DFT results

PBEsol+DMFT gives RuIr2Si2 in P-3m1, no. 164 a largest long-lived d-shell local moment in the paramagnetic state of 0.139 μB, a largest unscreened (instantaneous) d-shell local moment of 1.405 μB and a mass enhancement factor of 1.103. TASK predicts that Zr3Pt4As4 in I-42m has a me* of 0.19 m0.